First-principles data

Q: What does one-shot HSE06 on r2SCAN+rVV10 orbitals and geometries give for an unsupported (001) nanosheet comprising 6 cationic layers of orthorhombic Pca21-Hf0.5Zr0.5O2 (polar axis c, Hf and Zr in alternate planes, 1×2 cell, with 2 × (OH⁻ added on the positive face and H⁺ added on the negative face), doped with 1 Ta for Hf and 1 N for O per 53 Å² cell, dopants in the outermost cation layer at the polarization's negative face) (remark: not checked against measurements; sensitive to the arrangement of H; the k-mesh can miss a band edge)?
A: The ionisation energy (polarization's positive face) is 7.59 eV, the ionisation energy (polarization's negative face) is 7.66 eV, the electron affinity (polarization's positive face) is 2.19 eV, the electron affinity (polarization's negative face) is 2.27 eV and the calculated band gap (counting any surface states) is 5.39 eV.

Task: estimate the one-shot HSE06 on r2SCAN+rVV10 orbitals and geometries result for a vacuum-separated Hf0.5Zr0.5O2 (001) slab containing 6 cation layers and constructed from the monoclinic structure (space group P21/c) (Hf/Zr alternating planes, 2×1 cell, bare surfaces, 2 Sc_Hf and 1 V_O per 53 Å² cell, dopants in the subsurface cation layer of the face whose vacuum level was lower before doping) (remark: not checked against measurements; the k-mesh can miss a band edge).
Answer: ionisation energy (face with the higher vacuum level before doping) 8.88 eV, ionisation energy (face with the lower vacuum level before doping) 8.83 eV, electron affinity (face with the higher vacuum level before doping) 3.84 eV, electron affinity (face with the lower vacuum level before doping) 3.80 eV and calculated band gap (counting any surface states) 5.03 eV

Q: What does one-shot HSE06 on r2SCAN+rVV10 orbitals and geometries give for a free-standing (001) film of 6 cation layers cut from monoclinic (P21/c) Hf0.5Zr0.5O2 (Hf and Zr in alternate planes, 2×1 cell, bare, doped with 2 Dy for Hf and 1 O vacancy per 53 Å² cell, dopants in the second cation layer at the face with the lower vacuum level before doping) (remark: not checked against measurements; the k-mesh can miss a band edge; 4f levels left out)?
A: The ionisation energy (face with the higher vacuum level before doping) is 8.89 eV, the ionisation energy (face with the lower vacuum level before doping) is 9.02 eV, the electron affinity (face with the higher vacuum level before doping) is 3.84 eV, the electron affinity (face with the lower vacuum level before doping) is 3.97 eV and the calculated band gap (counting any surface states) is 5.05 eV.

Task: estimate the r2SCAN+rVV10 result for a vacuum-separated ZrO2 (111) slab containing 6 cation layers and constructed from the monoclinic structure (space group P21/c) (bare, doped with 2 N for O and 1 O vacancy per 49 Å² cell, dopants in the outermost cation layer) (remark: not checked against measurements; the k-mesh can miss a band edge).
Answer: ionisation energy (face near the dopants) 6.05 eV, ionisation energy (far face) 6.73 eV, electron affinity (face near the dopants) 2.34 eV, electron affinity (far face) 3.01 eV and calculated band gap (counting any surface states) 3.72 eV

Task: estimate the one-shot HSE06 on r2SCAN+rVV10 orbitals and geometries result for a free-standing (100) nanosheet of β-Ga2O3 (C2/m) containing 6 layers of cations (12.2 × 3.0 × 5.8 Å cell setting, 2×1 lateral supercell, uptake of 5 H2O per 35 Å² of each surface) (remark: this method missed its lab check; some molecules are loosely bound and turn easily; sensitive to the arrangement of H; the k-mesh can miss a band edge).
Answer: ionisation energy (from the bulk band edge, face with the higher vacuum level) 6.60 eV and ionisation energy (from the bulk band edge, face with the lower vacuum level) 6.54 eV

Q: What does one-shot HSE06 on r2SCAN+rVV10 orbitals and geometries give for a free-standing (001) film of 6 cation layers cut from monoclinic (P21/c) ZrO2 (2×1 cell, bare, doped with 2 Al for Zr and 1 O vacancy per 54 Å² cell, dopants in the second cation layer) (remark: not checked against measurements; the k-mesh can miss a band edge)?
A: The ionisation energy (face near the dopants) is 8.87 eV, the ionisation energy (far face) is 8.38 eV, the electron affinity (face near the dopants) is 3.76 eV, the electron affinity (far face) is 3.27 eV and the calculated band gap (counting any surface states) is 5.11 eV.

Task: estimate the r2SCAN+rVV10 result for a free-standing (001) film of 6 cation layers cut from monoclinic (P21/c) HfO2 (2×1 cell, bare, doped with 1 Ta for Hf and 1 N for O per 53 Å² cell, dopants in the second cation layer) (remark: not checked against measurements; the k-mesh can miss a band edge).
Answer: ionisation energy (face near the dopants) 7.18 eV, ionisation energy (far face) 7.40 eV, electron affinity (face near the dopants) 3.21 eV, electron affinity (far face) 3.44 eV and calculated band gap (counting any surface states) 3.96 eV

Task: estimate the HSE06 on r2SCAN+rVV10 geometries result for a free-standing (10-10) film of 4 cation layers cut from hexagonal (P-3m1) La2O3 (indexed on a 3.9 × 3.9 × 6.1 Å cell, 2×1 cell, with 2 H2O taken up on each face per 48 Å² cell) (remark: this method missed its lab check; sensitive to the arrangement of H; the k-mesh can miss a band edge).
Answer: ionisation energy (from the bulk band edge, face with the higher vacuum level) 6.21 eV and ionisation energy (from the bulk band edge, face with the lower vacuum level) 6.00 eV